First-principles data

PBEsol run on B-Ta2O5, V_O (q = 0) (site 2 of 3), 28-atom simulation cell (remark: doubtful) finished: total magnetization of the cell = 0.286 μB, largest on-site spin moment = 0.076 μB
PBE run on TiO2(B) (C2/m), neutral Ti vacancy (6-fold site), 36-atom cell (remark: doubtful) finished: total magnetization of the cell = 4 μB